Computed values

Calculations on a Ga atom (bonded to 5 O; 3.93 Å from the defect) at interstitial H (charge -1; as a hydroxyl; nearest metals Ga at 2.4 Å, In at 2.6 Å, In at 2.7 Å, Ga at 2.8 Å and Ga at 2.9 Å) in amorphous InGaO_x (In/Ga = 1/1) with LAK on r2SCAN geometries (remark: such values missed their lab check; a learned potential made the glass; the structure isn't a minimum in HSE06; metals trap two of the electrons, and in HSE06 such forms are almost never as stable as charge +1; includes a lasting rearrangement of the glass) yield a quadrupole coupling C_Q of ⁷¹Ga of -11.4 MHz.
Calculations on a Ga atom (bonded to 4 O; 3.00 Å from the defect) at interstitial H (charge -1; as a hydroxyl; nearest metals Zn at 2.5 Å, Ga at 2.6 Å, In at 2.7 Å, Zn at 2.8 Å and Ga at 3.0 Å) in amorphous InGaZnO$_4$ with a low mass density of 5.53 g cm⁻³ with r2SCAN meta-GGA (remark: such values missed their lab check; a learned potential made the glass; the structure isn't a minimum in HSE06; metals trap two of the electrons, and in HSE06 such forms are almost never as stable as charge +1; includes a lasting rearrangement of the glass) yield a quadrupole coupling C_Q of ⁷¹Ga of 16.5 MHz and a field-gradient asymmetry η of 0.30.
Calculations on a Ga atom (bonded to 6 O at 1.88 to 2.04 Å) in Ga$_2$O$_3$ with an amorphous structure (no defects, quench #4) with HSE06 on r2SCAN geometries (remark: such values missed their lab check; a learned potential made the glass) yield a quadrupole coupling C_Q of ⁷¹Ga of -13.6 MHz.
With r2SCAN meta-GGA, we obtain for a Ga atom (bonded to 4 O; 3.30 Å from the defect) at an O vacancy holding one H (charge -1; as H on metal; the missing O was bonded to 2 In and 2 Ga; nearest metals Ga at 2.0 Å, In at 2.2 Å, In at 2.4 Å, Ga at 2.5 Å and Ga at 3.3 Å) in amorphous InGaO_x (In/Ga = 3/1) (remark: such values missed their lab check; a learned potential made the glass; it may ionize in a larger cell; metals trap two of the electrons, and in HSE06 such forms are almost never as stable as charge +1; includes a lasting rearrangement of the glass) a quadrupole coupling C_Q of ⁷¹Ga of 8.6 MHz and a field-gradient asymmetry η of 0.82.
Calculations on a Ga atom (bonded to 4 O at 1.80 to 1.85 Å) (the lower in coupling of 2 such) in amorphous In-Ga-Zn oxide (In:Ga:Zn = 1:2:1) (defect-free, quenched sample 3) with LAK on r2SCAN geometries (remark: such values missed their lab check; a learned potential made the glass) yield a quadrupole coupling C_Q of ⁷¹Ga of -11.8 MHz.
Calculations on a Ga atom (bonded to 4 O; 3.80 Å from the defect) at an O vacancy holding one H (charge -1; as H on metal; the missing O was bonded to 3 Ga; nearest metals Ga at 1.6 Å, Ga at 1.8 Å, Ga at 2.1 Å, Ga at 3.4 Å and Ga at 3.4 Å) in amorphous GaZnO_x (Ga/Zn = 5/1) with HSE06 on r2SCAN geometries (remark: such values missed their lab check; a learned potential made the glass; metals trap two of the electrons, and in HSE06 such forms are almost never as stable as charge +1) yield a quadrupole coupling C_Q of ⁷¹Ga of -20.4 MHz.